Simulation summary

compound  space group  case  functional  remark  result
C2Nb4PS  P-6m2, #187  -  SOGGA11  -  D(E) averaged from about 0.2 eV below to about 0.2 eV above E_F 0.422 states/eV per atom
Nb2V3Al intermetallic  R-3m, #166  ε_biax = +2.4% in the (11-20) plane  r2SCAN  -  D(E) averaged from about 0.2 eV below to about 0.2 eV above E_F 0.994 states/eV per atom; strain energy 13.03 meV atom⁻¹; avg. in-plane stress (+ = tension) 5.524 GPa
PdPt3 intermetallic  I4/mmm, #139  -  PBEsol  -  D(E) averaged from about 0.2 eV below to about 0.2 eV above E_F 1.815 states/eV per atom; average band velocity magnitude at E_F 3.271 10⁵ m/s; orientationally averaged unscreened plasma frequency 6.954 eV; intraband plasma energy for polarisation parallel to the basal plane 7.237 eV; Drude ħω_p (c-axis component) 6.351 eV; mean ρ_0 × λ over crystal directions 4.413 10⁻¹⁶ Ω m²
Sr2Rh3Sn intermetallic  R-3m, #166  -  rev-vdW-DF2  -  D(E) averaged from about 0.2 eV below to about 0.2 eV above E_F 0.592 states/eV per atom
MoAu2Cu intermetallic  P4mm, #99  -  r2SCAN  -  D(E) averaged from about 0.2 eV below to about 0.2 eV above E_F 0.528 states/eV per atom; orientationally averaged unscreened plasma frequency 5.139 eV; intraband plasma energy for polarisation parallel to the basal plane 5.760 eV; Drude ħω_p (c-axis component) 3.586 eV; mean ρ_0 × λ over crystal directions 11.09 10⁻¹⁶ Ω m²; ρ_0λ within the basal plane 9.018 10⁻¹⁶ Ω m²
CGe3Pb3Sn  P3m1, #156  -  HISS+SOC  -  D(E) averaged from about 0.2 eV below to about 0.2 eV above E_F 0.097 states/eV per atom
Ti3Mo2 intermetallic  R-3m, #166  (0001)-plane biaxial strain: +2%, cell clamped out of plane  HISS  -  D(E) averaged from about 0.2 eV below to about 0.2 eV above E_F 0.579 states/eV per atom; strain energy 17.22 meV atom⁻¹; avg. in-plane stress (+ = tension) 7.992 GPa
IrO2  P42/mnm  -1.2% biaxial strain in the (110) plane  optB88-vdW  -  D(E) averaged from about 0.2 eV below to about 0.2 eV above E_F 0.481 states/eV per atom
V2Ta intermetallic  P-3m1, #164  cell parameters taken from V2W  TM  -  D(E) averaged from about 0.2 eV below to about 0.2 eV above E_F 1.484 states/eV per atom; average band velocity magnitude at E_F 3.056 10⁵ m/s
HfZr2C2 (hafnium zirconium carbide)  R-3m, #166  -  HSE06  -  D(E) averaged from about 0.2 eV below to about 0.2 eV above E_F 0.321 states/eV per atom
HfIr2In intermetallic  Fm-3m, #225  -  r2SCAN  -  D(E) averaged from about 0.2 eV below to about 0.2 eV above E_F 0.913 states/eV per atom; average band velocity magnitude at E_F 3.311 10⁵ m/s
Ba2Al  I4/mmm  -  PBEsol  -  D(E) averaged from about 0.2 eV below to about 0.2 eV above E_F 0.754 states/eV per atom; average band velocity magnitude at E_F 4.531 10⁵ m/s; G_H 11.56 GPa; Hill-averaged Young's modulus 27.54 GPa; elastic stiffness coefficient c11 34.84 GPa; elastic stiffness coefficient c12 13.96 GPa
RaNiBr6 (radium nickel bromide)  R-3m, #166  cell parameters taken from RaPdBr6  SOGGA  -  D(E) averaged from about 0.2 eV below to about 0.2 eV above E_F 0.433 states/eV per atom
B19 PtTi  -  ε_biax = +1% in the (001) plane  r2SCAN  -  D(E) averaged from about 0.2 eV below to about 0.2 eV above E_F 0.896 states/eV per atom; average band velocity magnitude at E_F 3.546 10⁵ m/s; strain energy 3.827 meV atom⁻¹; avg. in-plane stress (+ = tension) 3.812 GPa
TaNbMo3 intermetallic  R3m, #160  -  LAK  -  D(E) averaged from about 0.2 eV below to about 0.2 eV above E_F 0.453 states/eV per atom
ordered Zr0.5Ti0.5Te2  P2/m, #10  -  HSE03+SOC  doubtful  D(E) averaged from about 0.2 eV below to about 0.2 eV above E_F 0.236 states/eV per atom
VPd intermetallic  Pmma, #51  -  rev-vdW-DF2  -  D(E) averaged from about 0.2 eV below to about 0.2 eV above E_F 1.254 states/eV per atom; average band velocity magnitude at E_F 2.734 10⁵ m/s
Ba2SrZn2 intermetallic  P-3m1, #164  -  HSE06  -  D(E) averaged from about 0.2 eV below to about 0.2 eV above E_F 1.046 states/eV per atom; G_H 8.61 GPa; Hill-averaged Young's modulus 21.43 GPa; elastic stiffness coefficient c11 27.42 GPa; elastic stiffness coefficient c12 8.72 GPa; elastic stiffness coefficient c13 9.96 GPa
Mo2Pd5Ir intermetallic  Amm2, #38  -  MS-B86bl  -  D(E) averaged from about 0.2 eV below to about 0.2 eV above E_F 0.718 states/eV per atom
Mg5Pt3  Cmmm  -  TM  -  D(E) averaged from about 0.2 eV below to about 0.2 eV above E_F 0.313 states/eV per atom
VIrNi intermetallic  P63/mmc, #194  -  PBEsol  -  D(E) averaged from about 0.2 eV below to about 0.2 eV above E_F 0.968 states/eV per atom; G_H 119.5 GPa; Hill-averaged Young's modulus 314.8 GPa; elastic stiffness coefficient c11 478.9 GPa; elastic stiffness coefficient c12 239.8 GPa; elastic stiffness coefficient c13 139.7 GPa
WAs2 (tungsten arsenide)  C2/m, #12  ε_biax = +1% in the (001) plane  HSE06  -  D(E) averaged from about 0.2 eV below to about 0.2 eV above E_F 0.242 states/eV per atom; strain energy 3.380 meV atom⁻¹; avg. in-plane stress (+ = tension) 3.135 GPa
CoNiAl2 intermetallic  P4/mmm, #123  -  PBEsol+SOC  -  D(E) averaged from about 0.2 eV below to about 0.2 eV above E_F 0.569 states/eV per atom
ordered Mg0.5Cd0.5Sc  P4/mmm, #123  -  LDA  -  D(E) averaged from about 0.2 eV below to about 0.2 eV above E_F 1.092 states/eV per atom; average band velocity magnitude at E_F 2.302 10⁵ m/s
Au2InSnSb2 (gold indium tin antimonide)  R3m, #160  -  LDA  -  D(E) averaged from about 0.2 eV below to about 0.2 eV above E_F 0.446 states/eV per atom
SrRh2B2N  I4/mmm  at 2.5 GPa  HSEsol  -  D(E) averaged from about 0.2 eV below to about 0.2 eV above E_F 0.135 states/eV per atom
Y2Fe4Si3Ge  Amm2  +1.2% biaxial strain in the (001) plane  SCAN  -  D(E) averaged from about 0.2 eV below to about 0.2 eV above E_F 0.737 states/eV per atom
NbMoCo2 intermetallic  Cmmm, #65  -  WC  -  D(E) averaged from about 0.2 eV below to about 0.2 eV above E_F 0.969 states/eV per atom; average band velocity magnitude at E_F 4.090 10⁵ m/s
TiZn6Rh intermetallic  Fm-3m, #225  -  PBEsol+SOC  doubtful  D(E) averaged from about 0.2 eV below to about 0.2 eV above E_F 0.698 states/eV per atom
Ti2InS (titanium indium sulfide)  R3m, #160  -  BLYP  -  D(E) averaged from about 0.2 eV below to about 0.2 eV above E_F 0.940 states/eV per atom; average band velocity magnitude at E_F 2.179 10⁵ m/s
Y3CoAl3Si2 (yttrium cobalt aluminum silicide)  P-62m, #189  -  WC  -  D(E) averaged from about 0.2 eV below to about 0.2 eV above E_F 0.277 states/eV per atom
NbCu intermetallic  P63/mmc, #194  -  r²SCAN+SOC  -  D(E) averaged from about 0.2 eV below to about 0.2 eV above E_F 0.534 states/eV per atom; average band velocity magnitude at E_F 2.960 10⁵ m/s